With HSE06-D3(BJ)//r2SCAN+rVV10, we obtain for MoO2Cl2 adsorbed on a full inhibitor layer of (dimethylamino)dimethyl(octyl)silane (bound by SiMe2(nOct)(NMe2) + H* → SiC10H23* + C2H7N; 2.8 per nm²) on amorphous SiO2 surface with an OH density of 4.1 nm⁻² (1.45 nm² surface unit cell) (remark: not checked against measurements; one patch of a glass that a learned potential made; the slab has a lower form) a molecular adsorption energy, E(surface + molecule) − E(surface) − E(molecule) of -0.80 eV.
With transition-state theory on optB88-vdW//r2SCAN+rVV10, we obtain for tetrakis(dimethylamido)hafnium adsorbed on a full inhibitor layer of butylsilane (bound by SiH3(nBu) → SiC4H10* + H2; 6.3 per nm²), less one molecule per cell, on pristine Ru(0001) (1.57 nm² supercell, gas pressure 10 Pa) (remark: not checked against measurements; the reference layer relaxed to a lower form; with estimated vibrations) a log10 of the fractional coverage of physisorbed or chemisorbed intact molecules in equilibrium with the gas at 250 °C, not counting reactions of -8.0.